PtSSe (space group C2/m) was studied in HSE06+D3(BJ), where its lowest zone-center optical phonon frequency (negative if imaginary) equals 104.8 1/cm.
LiCa<sub>2</sub>AgCl<sub>6</sub> (lithium calcium silver chloride) (space group R3, no. 146) was studied in r2SCAN+D4, where its cell volume per atom equals 24.2 Å^3/atom.
Within r²SCAN, aluminum arsenate (AlAsO<sub>4</sub>) (space group I-4, no. 82) (at the lattice parameters of AlPO<sub>4</sub>) is found to have an elastic modulus C<sub>33</sub> of 51.60 GPa, an elastic modulus C<sub>44</sub> of 16.67 GPa, a Poisson's ratio (Voigt–Reuss–Hill average) of 0.247, a longitudinal wave speed c<sub>L</sub> in a polycrystal of 4.266 km s⁻¹, a transverse elastic wave velocity in the polycrystal of 2.473 km s⁻¹ and a Debye temperature from elastic wave velocities of 328.2 K.
Measurements on unstrained CrSi2 (P6222) find a smallest direct gap of 0.67 eV (optical absorption). hexagonal chromium disilicide (-1% (0001) biaxial strain) was studied in revM11, where its theoretical minimum direct energy gap equals 6.315 eV.
the Ti-Pd compound TiPd<sub>2</sub> (space group Fmmm, no. 69) was studied in PBEsol+DMFT, where its largest persistent d-electron local moment in the paramagnet equals 0.151 Bohr magnetons, its largest instantaneous d-electron local moment equals 1.589 Bohr magnetons and its mass enhancement m*/m equals 1.147.
AgAsF<sub>4</sub> (space group P4/mmm, no. 123) was studied in GGA-PBEsol, where its polycrystalline shear modulus in the Voigt-Reuss-Hill approximation equals 25.12 GPa, its Young's modulus (Voigt–Reuss–Hill average) equals 69.43 GPa, its elastic modulus C<sub>11</sub> equals 148.1 GPa, its elastic modulus C<sub>12</sub> equals 93.86 GPa and its elastic modulus C<sub>13</sub> equals 62.60 GPa.
Cd5S3SeTe (space group Imm2) was studied in PET-OMAD-S (machine-learned potential) (remark: without LO-TO splitting), where its highest phonon wavenumber at q = 0 (without LO–TO splitting) equals 270 1/cm.
Within evGW0@PBEsol, Al<sub>5</sub>AsSb<sub>4</sub> (space group I-4, no. 82) (at 1.5 gigapascals) is found to have a theoretical minimum direct energy gap of 2.104 eV.
V5Fe (space group P4/mmm) (on the lattice of Ta5Fe) was studied in LDA (remark: doubtful), where its near-Fermi-level density of states (DOS, window half-width ≈ 0.2 eV) equals 1.394 states/eV per atom, its maximum spin magnetic moment on a single atom equals 1.544 Bohr magnetons and its spin polarization near the Fermi level equals 2.25 %.
Within r²SCAN, Ag<sub>2</sub>HgSiTe<sub>4</sub> (space group I-42m, no. 121) is found to have a crystal density of 6.271 g/cm³, a ⟨d<sub>NN</sub>⟩ of 2.643 Å, a unit cell dimension a of 6.323 Å, a c-axis length of 12.65 Å and a ⟨d<sub>NN</sub>⟩ (Hg site, 4-fold coordination) of 2.891 Å.
TlCdBiCl<sub>6</sub> (thallium cadmium bismuth chloride) (space group P312, no. 149) was studied in MACE-MPA-0 (machine-learned potential), where its lowest zone-center optical phonon frequency (negative if imaginary) equals 29.71 1/cm.
Within HSE, AlBiS2 (space group C2/c) is found to have a near-Fermi-level density of states (DOS, window half-width ≈ 0.4 eV) of 0.100 states/eV per atom.
Within mBEEF, Mg<sub>2</sub>Cd<sub>3</sub>O<sub>5</sub> (magnesium cadmium oxide) (space group I4/mmm, no. 139) is found to have a theoretical bandgap energy of 0.75 eV.
Within mBEEF, Ca2ZnF6 (space group P-3m1) is found to have an E<sub>form</sub> of -3.50 eV/atom.
HfTa<sub>3</sub>C<sub>4</sub> (hafnium tantalum carbide) (space group Cmmm, no. 65) was studied in r2SCAN-L, where its near-Fermi-level density of states (DOS, window half-width ≈ 0.2 eV) equals 0.302 states/eV per atom.
K<sub>2</sub>CdThTeS<sub>3</sub> (space group Pm, no. 6) was studied in r²SCAN, where its cell volume per atom equals 29.7 Å^3/atom.